Simulation summary

| Compound | System | Theory | Atoms-in-molecules (AIM) charge on Mo in the ground state [e] | Mo Bader charge (core-hole state, incl. hole charge) [e] | Range (max − min) of Mo 3d5/2 shifts over like atoms in the initial-state approximation [eV] |
|---|---|---|---|---|---|
| bare Mo(110) | surface Mo atom (bonded to 10 Mo, and to O of the adsorbate; level with the adsorbate-free surface's top heavy atom; one of 2 alike) beside intact adsorbed hexafluoroacetylacetone (enol), coverage 0.89 per nm² | r2SCAN on r2SCAN+rVV10 geometries | 0.07 | -0.35 | 0.13 |